Calculated properties

the surface reaction Al(CH₃)F* → Al(CH₃)* + F* on the Al-terminated γ-TiAl(110) surface was studied in rev-vdW-DF2, where its TS Al···F distance (bond cleavage) equals 3.68 Å, its ν‡ (magnitude of the imaginary frequency, fixed slab) equals 51 cm⁻¹ and its zero-point energy correction to the forward activation energy equals -0.01 eV.
the surface reaction AlF_ad → Al_ad + F_ad on the Al termination of Al₃Ta(110) was studied in rev-vdW-DF2, where its TS Al···F distance (bond cleavage) equals 2.45 Å, its ν‡ (magnitude of the imaginary frequency, fixed slab) equals 109 cm⁻¹, its q_Bader(ads) at the TS equals -0.66 e and its zero-point energy correction to the forward activation energy equals -0.02 eV.